Simulation summary

PSG with a 1:8 P:Si atomic ratio (modeled as Si$_{32}$P$_{4}$O$_{74}$), reaction Si-O + NH3 → Si-NH2 + H-O of one molecule with one Si-O bond, at one 1.63 Å bond picked for a low transition state and for a low product, with the attacked Si bonded to 4 O, and the leaving O to 1 P and 1 Si at an angle of 155° to the bond by transition-state theory on r²SCAN+rVV10 (remark: not checked against measurements; the glass is a bond-switching model; a higher saddle may lie on the way; no tunnelling or back reaction) → log10 of the prefactor in s⁻¹ (including the zero-point term, 25 °C) 13.9, log10 of the rate constant in s⁻¹ (once the molecule is beside the bond, 400 °C) 5.2, log10 of the rate per bond in s⁻¹ (in equilibrium with the gas at 1 bar, 400 °C) 1.7, log10 of the prefactor in s⁻¹ (including the zero-point term, 400 °C) 13.3, log10 of the rate constant in s⁻¹ (once the molecule is beside the bond, 900 °C) 8.5, log10 of the rate per bond in s⁻¹ (in equilibrium with the gas at 1 bar, 900 °C) 3.2
amorphous SiO$_{2}$ (densified), reaction Si-O + HF → Si-F + H-O of one molecule with one Si-O bond, at one 1.63 Å bond picked as typical, with the attacked Si bonded to 4 O, and the leaving O to 2 Si at an angle of 148° to the bond by transition-state theory on r²SCAN+rVV10 (remark: not checked against measurements; the glass is a bond-switching model; no tunnelling or back reaction) → log10 of the prefactor in s⁻¹ (including the zero-point term, 900 °C) 13.0
organosilicate glass (SiCOH) with CH3/Si = 1 (Si$_{22}$C$_{22}$O$_{33}$H$_{66}$ model), reaction Si-CH3 + HCl → Si-Cl + CH4 of one molecule with one Si-CH3 bond, at one 1.84 Å bond picked as typical, with the attacked Si bonded to 3 O and 1 C, and the leaving C to 3 H and 1 Si at angles of 111°, 111° and 111° to the bond by transition-state theory on r²SCAN+rVV10 (remark: not checked against measurements; the glass is a bond-switching model; no tunnelling or back reaction) → log10 of the prefactor in s⁻¹ (including the zero-point term, 900 °C) 12.0
Al$_{2}$O$_{3}$ (amorphous), reaction Al-O + H2O → Al-OH + H-O of one molecule with one Al-O bond, at one 1.79 Å bond picked as typical, with the attacked Al bonded to 4 O, and the leaving O to 3 Al at angles of 125° and 134° to the bond by transition-state theory on r²SCAN+rVV10 (remark: not checked against measurements; a learned potential made the glass; other bonds change too; includes the molecule's move from another atom, where it may react more easily; the attacked bond doesn't fully break; no tunnelling or back reaction) → log10 of the prefactor in s⁻¹ (including the zero-point term, 25 °C) 12.5, log10 of the prefactor in s⁻¹ (including the zero-point term, 400 °C) 13.0, log10 of the prefactor in s⁻¹ (including the zero-point term, 900 °C) 13.2